According to HSEsol, B1 BaTe has a computed least direct gap of 2.59 eV, a density of 5.21 g/cm³ and an energy above competing phases of -297 meV/atom. Experiment gives it a density of 5.13 g/cm³ (298 K).